Computed values

formula, space group, method, lowest photon energy with direct absorption coefficient α_dir ≥ 1 μm⁻¹ [eV], calculated offset of the absorption onset above the band gap [eV], lowest photon energy with direct absorption coefficient α_dir ≥ 10 μm⁻¹ [eV], absorption coefficient at 589 nm from direct transitions [per μm], limiting efficiency of a 0.5-micrometre-thick solar cell based on the direct absorption spectrum [%]
ordered K₁.₅Li₀.₅ZnH₄, P-3m1, r2SCAN shifted to the HSE06 gap, 5.69, 0.57, 5.77, 0.00, 0.0